First-principles data

We ran r²SCAN+U on NH5FeP3O10 [C2/c] and found that its N 2p PDOS per atom integrated over occupied states is 4.2, its occupied N 2p band centre relative to the VBM is -7.01 eV, its H 1s PDOS per atom integrated over occupied states is 0.4, its occupied H 1s band centre relative to the VBM is -7.11 eV, its Fe 3d PDOS per atom integrated over occupied states is 5.6 and its occupied Fe 3d band centre relative to the VBM is -5.67 eV.